First-principles data

- aniline adsorbed on α-cristobalite SiO2(101) with 4.9 OCH3 per nm², molecular adsorbate, areal density 0.61 nm⁻²: r²SCAN+rVV10 (remark: at best metastable, as a reacted form is lower in r2SCAN+rVV10) Q$_{Bader}$(adsorbate), net 0.00 e, adsorbate-induced shift of the vacuum level 0.48 eV
- gas-phase ion-pair formation e⁻ + NbF4(NEtMe) → NbF3(NEtMe)⁺ + F⁻ + e⁻: r²SCAN-D4//ωB97X-D3(BJ) (remark: not checked against measurements) 0 K thermochemical limit for the reaction 8.81 eV
- amorphous In-Zn oxide (In:Zn = 1:5), O atom (bonded to 4 Zn; 3.49 Å from the defect) at an O vacancy (charge 0; the missing O was bonded to 1 In and 3 Zn; nearest metals Zn at 1.5 Å, Zn at 2.0 Å, Zn at 2.4 Å, In at 2.5 Å and Zn at 3.1 Å): LAK on r²SCAN geometries (remark: such values missed their lab check; a learned potential made the glass) ¹⁷O quadrupolar coupling constant C_Q -2.17 MHz
- Si(100) slab with I surface coverage of 13.5 atoms per square nanometre, built from the bare p(2×2) surface with buckled dimers, removal of one surface atom as SiI2(g), 1.18 nm^2 surface supercell: r²SCAN+rVV10 (remark: not checked against measurements; a rebuilt layer, which a real surface needn't reach; an upper bound; may include the layer's own relaxation) lowest-energy removal cost among the sites examined, any ligands taken off the surface 1.26 eV
- second saddle point along the aqueous acid-hydrolysis pathway for Si-Ge bond scission in SiH$_2$(OH)-GeH$_3$ by H$_3$O⁺ (SiGe cluster model), 3 further explicit waters, etchant at 1 mol/L, direct path with no adduct; at this point: 2 H transfers: ωB97M-V/SMD//B3LYP-D4 IAO charge on the central Si atom 1.39 e, partial charge on the leaving germanium from intrinsic atomic orbital analysis -0.16 e
- surface reaction NH$_2$NH_ads → NH$_2$N_ads + H_ads on single-crystal Rh(100): RPBE//rev-vdW-DF2 forward barrier E$_a$,fwd, referenced to the adsorbed reactant 0.94 eV
- 3C-carborundum (F$\bar{4}$3m), Au on the Si site, total spin moment of 2 μB in the +1 charge state and 3 μB in the 0 charge state: DFT-r2SCAN (remark: from an extrapolated curve; such barriers missed their lab check, and real ones can be far lower) classical activation energy for hole capture at charge 0, from the CC diagram 0.04 eV
- In-Ga-Zn oxide (amorphous, 2:1:2 metal atomic ratio), hydroxyl's O at interstitial H (charge +1): r²SCAN with half a core hole (remark: such values missed their lab check; a learned potential made the glass; some sites aren't minima in HSE06; some sites include a lasting rearrangement of the glass) mean shift of the O K-edge absorption onset relative to the same atom in the defect-free structure (28 sites) 1.97 eV, edge-onset shift ΔE in the O K-edge absorption spectrum versus the same atom in the defect-free host, lowest of 28 sites 1.30 eV, maximum signed shift among 28 sites of the O K-edge NEXAFS onset from that of the same atom in the defect-free cell 2.91 eV, 1σ spread in the O K-edge onset shift across 28 sites 0.47 eV, shift of the O K-edge absorption onset relative to the same atom without the defect, mean over the 4 sites bonded to 2 In 1.99 eV, site-averaged O K-edge onset shift ΔE$_{onset}$ for O bonded to 2 In and 1 Ga (3 sites, relative to the same atom in the defect-free cell) 1.78 eV
- Ru diffusion along the coincidence interface of Mo(110) with Ti-terminated TiN(111), 14:13 coincidence cell, rotation angle 0.8°, TiN strained by 0.2% and -2.7%: DFT-r2SCAN (remark: this method missed its lab check; an idealized interface; may depend on the cell's width) E$_m$ of the Ru interstitial/interstitialcy along [$\bar{1}$11] 1.39 eV, E$_m$ of the Ru interstitial/interstitialcy along [1$\bar{1}$2] 1.39 eV
- wurtzite aluminium nitride, Ca on the Al site paired with Li on the Al site, charge -2, spin 1/2, about Cs symmetry, nucleus: N with 4 Al at 1.86 to 1.92 Å, 2.81 Å from the atom with the most spin, mean of 2 alike: DFT-HSE06 ¹⁴N HFC principal value A$_{ii}$ (lowest in magnitude) 1.26 MHz, ¹⁴N HFC principal value A$_{ii}$ (second largest in magnitude) 1.27 MHz, largest-magnitude principal component of the nitrogen-14 hyperfine interaction 6.92 MHz, part of the ¹⁴N hyperfine constant a$_{iso}$ due to core-electron spin polarization -1.67 MHz
- gas-phase oxidative addition of H$_2$ to Ru(PF$_3$)$_4$ to form RuH$_2$(PF$_3$)$_4$: ωB97X-D3(BJ) change in entropy from reactants to products at 298 K and 1 bar -126.7 J/(mol K), reaction zero-point energy change ΔE$_{ZPE}$ 15.7 kJ mol⁻¹
- monoclinic hafnium dioxide (P2$_1$/c), La on the Hf site paired with an O vacancy, most stable configuration of each charge state: DFT-HSE06 (remark: not checked against measurements) relaxation volume of the defect with charge 0 7.9 Å^3